Computed values

Crystal & Symmetry & Functional & E$_f$ [eV per atom] \\
\hline
GeSi2Se6 & C2/c & r²SCAN+rVV10 & -0.4 \\
Tl$_3$YBi$_2$Se$_6$ & C2/m, No. 12 & r²SCAN+rVV10 & -0.9 \\
Ni$_3$AuP$_8$ & R$\bar{3}$, No. 148 & r²SCAN & -0.3 \\
TiPd4Zn2Ga & P4/mmm & r²SCAN & -0.6 \\
SrCa2RhO5 & Immm & r²SCAN & -2.4 \\
Pd4Cu3Ga2 & P-3m1 & r²SCAN & -0.4 \\
Li3CuF7 & Cm & r²SCAN & -2.3 \\
zirconium monogermanide & Fm$\bar{3}$m, No. 225 & r²SCAN & -0.9 \\
Sm$_2$CoGa$_8$ & P4/mmm, No. 123 & r²SCAN & -0.5 \\
Tl$_2$Mn$_3$O$_8$ & C2/m, No. 12 & r²SCAN+U & -1.5 \\
TlAg$_2$RhBr$_6$ & R$\bar{3}$, No. 148 & r²SCAN+rVV10 & -0.5 \\
Mg2TaPt3Sb3 & Cc & r²SCAN & -0.7 \\
AsCl$_{2}$Ir & P3m1 & r²SCAN+rVV10 & -0.7 \\
CsKGeTe$_3$ & P$\bar{1}$, No. 2 & r²SCAN+rVV10 & -0.8 \\
Ca$_2$Rh$_4$AuSb$_3$ & P$\bar{4}$m2, No. 115 & r²SCAN & -0.7 \\
Sc$_3$InGa$_2$ & P4/mmm, No. 123 & r²SCAN & -0.6 \\
C$_6$H$_6$B$_2$O$_4$F$_2$ & P$\bar{1}$, No. 2 & r²SCAN+rVV10 & -1.0 \\
SrPtAs$_2$ & Cmcm, No. 63 & r²SCAN & -0.9 \\
Ag$_3$NbO$_4$ & Pmn2$_1$, No. 31 & r²SCAN & -1.3 \\
Mn$_2$VO$_5$ & C2/c, No. 15 & r²SCAN+U & -2.2 \\
Cl$_{2}$F$_{4}$Na$_{2}$Pt & C2/m & r²SCAN & -1.9 \\
Cs$_2$HgZnF$_6$ & Fm$\bar{3}$m, No. 225 & r²SCAN & -2.5 \\
ScVP & Pnma, No. 62 & r²SCAN & -1.2 \\
SrMg9Ir2 & I41/amd & r²SCAN & -0.2 \\
Mg$_7$Zr & I4/mmm, No. 139 & r²SCAN & 0.0 \\
Y4NSe2S & P2/m & r²SCAN & -2.0 \\
CsPuCl$_6$ & C2/m, No. 12 & r²SCAN+rVV10 & -2.0 \\
NbVMoRu & F$\bar{4}$3m, No. 216 & r²SCAN & -0.3 \\
SrRhZn$_4$ & Pmma, No. 51 & r²SCAN & -0.3 \\
Ca$_2$MnIr$_2$ & C2/c, No. 15 & r²SCAN & -0.4 \\
chromium gallium carbide & R$\bar{3}$m, No. 166 & r²SCAN & -0.1 \\
NaAsTeO$_6$ & P$\bar{3}$1c, No. 163 & r²SCAN & -1.4 \\